| formula | space group | theory | remark | mixing energy relative to GeO and SnO in the Pca21 structure [meV/atom] |
|---|---|---|---|---|
| triclinic ordered Sn₀.₇₅Ge₀.₂₅O | P1 | rev-vdW-DF2 | - | -6.119 |
| triclinic ordered Sn₀.₂₅Ge₀.₇₅O | P1 | LDA | doubtful: it includes the strain energy of another functional's geometry | -10.49 |